formula  system  method  remark  result
perovskite SrTiO3 with 1 La for Sr and 1 Al for Ti in 4 formula units  lowest arrangement found, (111) film clamped to the lattice of SrRuO3, space group P1, pseudocubic axes a ≤ b ≤ c  PBEsol on r2SCAN+rVV10 geometries  not checked against measurements; for one orientation of the dopants  a-axis Born effective charge averaged over the Sr atoms 2.58 e; average Born effective charge of Sr along the b axis 2.53 e; mean cc component of the Born effective charge tensor of Sr 2.64 e; a-axis Born effective charge averaged over the La atoms 4.12 e; average Born effective charge of La along the b axis 4.40 e; mean cc component of the Born effective charge tensor of La 4.28 e
Ba-alloyed SrTiO$_3$ perovskite with 4 Ba on the Sr sublattice per 8 formula units  one quasi-random cell, (001) film at +3% biaxial strain, space group Ama2, pseudocubic axes a ≤ b  PBEsol on r2SCAN+rVV10 geometries  not checked against measurements; for one orientation of the dopants  a-axis Born effective charge averaged over the Sr atoms 2.62 e; average Born effective charge of Sr along the b axis 2.62 e; mean cc component of the Born effective charge tensor of Sr 2.56 e; a-axis Born effective charge averaged over the Ba atoms 2.82 e; average Born effective charge of Ba along the b axis 2.82 e; mean cc component of the Born effective charge tensor of Ba 2.68 e
Ge-alloyed SrTiO$_3$ perovskite with 1 Ge on the Ti sublattice per 8 formula units  space group R$\bar{3}$, zero stress, pseudocubic axes with a ≤ b ≤ c  PBEsol on r2SCAN+rVV10 geometries  not checked against measurements; its symmetry isn't settled  a-axis Born effective charge averaged over the Sr atoms 2.55 e; average Born effective charge of Sr along the b axis 2.55 e; mean cc component of the Born effective charge tensor of Sr 2.55 e; a-axis Born effective charge averaged over the Ti atoms 7.12 e; average Born effective charge of Ti along the b axis 7.12 e; mean cc component of the Born effective charge tensor of Ti 7.12 e
periodic (001) heterostructure of alternating B1-phase SrO and BaO layers  2/1 cation-layer repeat, stress σ = 0, SG I4/mmm, axes a$_{pc}$ ≤ b$_{pc}$  PBEsol on r2SCAN+rVV10 geometries  not checked against measurements  a-axis Born effective charge averaged over the Sr atoms 2.42 e; average Born effective charge of Sr along the b axis 2.42 e; mean cc component of the Born effective charge tensor of Sr 2.50 e; a-axis Born effective charge averaged over the Ba atoms 2.86 e; average Born effective charge of Ba along the b axis 2.86 e; mean cc component of the Born effective charge tensor of Ba 2.61 e
SrTiO$_3$ (perovskite, 4 f.u. cell, 1 La in place of Sr, 1 Al in place of Ti)  configuration: lowest energy found, film orientation: (001), biaxial strain: +1%, space group: P1, axes: pseudocubic with a ≤ b  PBEsol on r2SCAN+rVV10 geometries  not checked against measurements; for one orientation of the dopants  a-axis Born effective charge averaged over the Sr atoms 2.57 e; average Born effective charge of Sr along the b axis 2.58 e; mean cc component of the Born effective charge tensor of Sr 2.61 e; a-axis Born effective charge averaged over the La atoms 4.41 e; average Born effective charge of La along the b axis 4.14 e; mean cc component of the Born effective charge tensor of La 4.19 e
perovskite-phase SrHfO$_3$ with 1 scandium and 1 tantalum co-substituted for hafnium in every 8 formula units  lowest-energy config. found, stress = 0, SG P$\bar{1}$, pseudocubic a ≤ b ≤ c  PBEsol on r2SCAN+rVV10 geometries  not checked against measurements  a-axis Born effective charge averaged over the Sr atoms 2.49 e; average Born effective charge of Sr along the b axis 2.53 e; mean cc component of the Born effective charge tensor of Sr 2.53 e; a-axis Born effective charge averaged over the Hf atoms 5.73 e; average Born effective charge of Hf along the b axis 5.78 e; mean cc component of the Born effective charge tensor of Hf 5.76 e
perovskite SrTiO$_3$/CaTiO$_3$ (111) superlattice  1/3 cation monolayers per period, unstressed, P21 phase, a ≤ b ≤ c in pseudocubic notation  PBEsol on r2SCAN+rVV10 geometries  not checked against measurements  a-axis Born effective charge averaged over the Sr atoms 2.45 e; average Born effective charge of Sr along the b axis 2.50 e; mean cc component of the Born effective charge tensor of Sr 2.50 e; a-axis Born effective charge averaged over the Ca atoms 2.44 e; average Born effective charge of Ca along the b axis 2.48 e; mean cc component of the Born effective charge tensor of Ca 2.48 e
Ca-alloyed SrTiO$_3$ perovskite with 4 Ca on the Sr sublattice per 8 formula units  one quasi-random cell, (001) film at -2% biaxial strain, space group P42mc, pseudocubic axes a ≤ b  PBEsol on r2SCAN+rVV10 geometries  not checked against measurements; for one orientation of the dopants  a-axis Born effective charge averaged over the Sr atoms 2.45 e; average Born effective charge of Sr along the b axis 2.45 e; mean cc component of the Born effective charge tensor of Sr 2.77 e; a-axis Born effective charge averaged over the Ca atoms 2.59 e; average Born effective charge of Ca along the b axis 2.59 e; mean cc component of the Born effective charge tensor of Ca 2.51 e
defective SrTiO$_3$ in the perovskite structure with 1 O vacancy and 2 Ti-site Sc per 8 f.u.  lowest-energy configuration found, zero stress, space group P1, pseudocubic axes with a ≤ b ≤ c  PBEsol on r2SCAN+rVV10 geometries  not checked against measurements  a-axis Born effective charge averaged over the Sr atoms 2.48 e; average Born effective charge of Sr along the b axis 2.53 e; mean cc component of the Born effective charge tensor of Sr 2.58 e; a-axis Born effective charge averaged over the Sc atoms 4.88 e; average Born effective charge of Sc along the b axis 4.80 e; mean cc component of the Born effective charge tensor of Sc 5.19 e
SrTiO$_3$ in its perovskite form  (001) film at +2% biaxial strain, space group Ima2, pseudocubic axes a ≤ b  PBEsol on r2SCAN+rVV10 geometries  not checked against measurements  a-axis Born effective charge averaged over the Sr atoms 2.58 e; average Born effective charge of Sr along the b axis 2.58 e; mean cc component of the Born effective charge tensor of Sr 2.51 e; a-axis Born effective charge averaged over the Ti atoms 6.17 e; average Born effective charge of Ti along the b axis 6.17 e; mean cc component of the Born effective charge tensor of Ti 7.09 e
perovskite-phase SrTiO$_3$ with 1 lanthanum and 1 lithium co-substituted for strontium in every 4 formula units  most stable configuration found, fully relaxed, monoclinic Cm, pseudocubic a ≤ b ≤ c  PBEsol on r2SCAN+rVV10 geometries  not checked against measurements  a-axis Born effective charge averaged over the Sr atoms 2.45 e; average Born effective charge of Sr along the b axis 2.55 e; mean cc component of the Born effective charge tensor of Sr 2.58 e; a-axis Born effective charge averaged over the Li atoms 1.27 e; average Born effective charge of Li along the b axis 1.19 e; mean cc component of the Born effective charge tensor of Li 1.21 e
a (111) superlattice of perovskite SrTiO3 and SrHfO3  3 and 1 cation planes in turn, stress-free, space group P-1, pseudocubic axes a ≤ b ≤ c  PBEsol on r2SCAN+rVV10 geometries  not checked against measurements  a-axis Born effective charge averaged over the Sr atoms 2.50 e; average Born effective charge of Sr along the b axis 2.50 e; mean cc component of the Born effective charge tensor of Sr 2.59 e; a-axis Born effective charge averaged over the Ti atoms 6.93 e; average Born effective charge of Ti along the b axis 6.86 e; mean cc component of the Born effective charge tensor of Ti 6.88 e
perovskite SrTiO3 with 1 In for Ti and 1 Nb for Ti in 4 formula units  lowest arrangement found, stress-free, space group P1, pseudocubic axes a ≤ b ≤ c  PBEsol on r2SCAN+rVV10 geometries  not checked against measurements  a-axis Born effective charge averaged over the Sr atoms 2.51 e; average Born effective charge of Sr along the b axis 2.53 e; mean cc component of the Born effective charge tensor of Sr 2.61 e; a-axis Born effective charge averaged over the Ti atoms 6.46 e; average Born effective charge of Ti along the b axis 6.48 e; mean cc component of the Born effective charge tensor of Ti 6.09 e
perovskite SrTiO3 with 1 Zr for Ti in 4 formula units  stress-free, space group P1, pseudocubic axes a ≤ b ≤ c  PBEsol on r2SCAN+rVV10 geometries  not checked against measurements; its symmetry isn't settled  a-axis Born effective charge averaged over the Sr atoms 2.49 e; average Born effective charge of Sr along the b axis 2.50 e; mean cc component of the Born effective charge tensor of Sr 2.62 e; a-axis Born effective charge averaged over the Zr atoms 6.48 e; average Born effective charge of Zr along the b axis 6.49 e; mean cc component of the Born effective charge tensor of Zr 6.54 e
perovskite-phase SrTiO$_3$ with 1 aluminum and 1 tantalum co-substituted for titanium in every 4 formula units  lowest-energy config. found, stress = 0, SG P4/m, pseudocubic a ≤ b ≤ c  PBEsol on r2SCAN+rVV10 geometries  not checked against measurements  a-axis Born effective charge averaged over the Sr atoms 2.53 e; average Born effective charge of Sr along the b axis 2.53 e; mean cc component of the Born effective charge tensor of Sr 2.63 e; a-axis Born effective charge averaged over the Ta atoms 8.04 e; average Born effective charge of Ta along the b axis 8.04 e; mean cc component of the Born effective charge tensor of Ta 6.15 e
perovskite SrTiO3 with 6 Zr for Ti in 8 formula units  one quasi-random cell, stress-free, space group P21, pseudocubic axes a ≤ b ≤ c  PBEsol on r2SCAN+rVV10 geometries  not checked against measurements  a-axis Born effective charge averaged over the Sr atoms 2.53 e; average Born effective charge of Sr along the b axis 2.54 e; mean cc component of the Born effective charge tensor of Sr 2.47 e; a-axis Born effective charge averaged over the Zr atoms 6.11 e; average Born effective charge of Zr along the b axis 6.11 e; mean cc component of the Born effective charge tensor of Zr 5.97 e
perovskite SrTiO3 with 3 Hf for Ti in 8 formula units  one quasi-random cell, stress-free, space group P1, pseudocubic axes a ≤ b ≤ c  PBEsol on r2SCAN+rVV10 geometries  not checked against measurements  a-axis Born effective charge averaged over the Sr atoms 2.51 e; average Born effective charge of Sr along the b axis 2.51 e; mean cc component of the Born effective charge tensor of Sr 2.59 e; a-axis Born effective charge averaged over the Hf atoms 6.01 e; average Born effective charge of Hf along the b axis 6.02 e; mean cc component of the Born effective charge tensor of Hf 6.49 e
perovskite SrTiO$_3$/CaZrO$_3$ (111) superlattice  1 and 1 cation planes in turn, stress-free, space group Pc, pseudocubic axes a ≤ b ≤ c  PBEsol on r2SCAN+rVV10 geometries  not checked against measurements  a-axis Born effective charge averaged over the Sr atoms 2.44 e; average Born effective charge of Sr along the b axis 2.50 e; mean cc component of the Born effective charge tensor of Sr 2.50 e; a-axis Born effective charge averaged over the Ca atoms 2.43 e; average Born effective charge of Ca along the b axis 2.47 e; mean cc component of the Born effective charge tensor of Ca 2.47 e
SrZrO$_3$ in its perovskite form  (111) film at 0% biaxial strain, space group Pnma, pseudocubic axes a ≤ b ≤ c  PBEsol on r2SCAN+rVV10 geometries  not checked against measurements  a-axis Born effective charge averaged over the Sr atoms 2.45 e; average Born effective charge of Sr along the b axis 2.51 e; mean cc component of the Born effective charge tensor of Sr 2.51 e; a-axis Born effective charge averaged over the Zr atoms 5.95 e; average Born effective charge of Zr along the b axis 5.93 e; mean cc component of the Born effective charge tensor of Zr 5.93 e
SrTiO$_3$ (perovskite, 4 f.u. cell, 1 Y in place of Ti, 1 F in place of O)  lowest-energy configuration found, zero stress, space group P1, pseudocubic axes with a ≤ b ≤ c  PBEsol on r2SCAN+rVV10 geometries  not checked against measurements  a-axis Born effective charge averaged over the Sr atoms 2.46 e; average Born effective charge of Sr along the b axis 2.57 e; mean cc component of the Born effective charge tensor of Sr 2.55 e; a-axis Born effective charge averaged over the Ti atoms 6.36 e; average Born effective charge of Ti along the b axis 5.39 e; mean cc component of the Born effective charge tensor of Ti 5.50 e
SrHfO$_3$ in its perovskite form  I4/mcm phase, (001) film, biaxial strain of -3%, a ≤ b in pseudocubic notation  PBEsol on r2SCAN+rVV10 geometries  not checked against measurements  a-axis Born effective charge averaged over the Sr atoms 2.40 e; average Born effective charge of Sr along the b axis 2.40 e; mean cc component of the Born effective charge tensor of Sr 2.77 e; a-axis Born effective charge averaged over the Hf atoms 5.77 e; average Born effective charge of Hf along the b axis 5.77 e; mean cc component of the Born effective charge tensor of Hf 5.56 e
SrTiO$_3$ (perovskite, 8 f.u. cell, 1 Na in place of Sr, 1 F in place of O)  most stable configuration found, fully relaxed, monoclinic Cm, pseudocubic a ≤ b ≤ c  PBEsol on r2SCAN+rVV10 geometries  not checked against measurements  a-axis Born effective charge averaged over the Sr atoms 2.52 e; average Born effective charge of Sr along the b axis 2.52 e; mean cc component of the Born effective charge tensor of Sr 2.54 e; a-axis Born effective charge averaged over the Na atoms 1.16 e; average Born effective charge of Na along the b axis 1.16 e; mean cc component of the Born effective charge tensor of Na 1.19 e
perovskite-phase SrTiO$_3$ with 1 zinc and 2 tantalum co-substituted for titanium in every 4 formula units  lowest-energy configuration found, zero stress, space group P1, pseudocubic axes with a ≤ b ≤ c  PBEsol on r2SCAN+rVV10 geometries  not checked against measurements  a-axis Born effective charge averaged over the Sr atoms 2.55 e; average Born effective charge of Sr along the b axis 2.57 e; mean cc component of the Born effective charge tensor of Sr 2.61 e; a-axis Born effective charge averaged over the Ta atoms 7.08 e; average Born effective charge of Ta along the b axis 6.94 e; mean cc component of the Born effective charge tensor of Ta 7.07 e
Sr$_2$TiO$_4$ (Ruddlesden-Popper)  (001)-oriented film under -2% biaxial strain, space group I4/mmm, axes of the ideal Ruddlesden-Popper cell with a ≤ b  PBEsol on r2SCAN+rVV10 geometries  not checked against measurements  a-axis Born effective charge averaged over the Sr atoms 2.40 e; average Born effective charge of Sr along the b axis 2.40 e; mean cc component of the Born effective charge tensor of Sr 2.68 e; a-axis Born effective charge averaged over the Ti atoms 7.26 e; average Born effective charge of Ti along the b axis 7.26 e; mean cc component of the Born effective charge tensor of Ti 4.94 e